Simulation summary

LAK run on CdSiAsCl in P3m1, keeping the CdSiSbCl lattice finished: DOS near E_F (about ±0.2 eV) = 0.231 states/eV per atom
DFT-PBE run on TiVP2 (titanium vanadium phosphide) in Imm2, (010) in-plane biaxial strain of +1.6% finished: volume per atom = 15 Å3/atom
mBJ run on LiFeF3 in Cmc21, +2.4% biaxial strain in the (001) plane finished: net magnetic moment μ = 0.0 μB/atom
EAM (force field) run on Ni-Al compound NiAl5 in C2/m, (001) in-plane biaxial strain of +3% finished: energy difference ΔE with respect to the unstrained lattice = 12.25 meV atom⁻¹, average in-plane normal stress (+ tensile, − compressive) = 4.263 GPa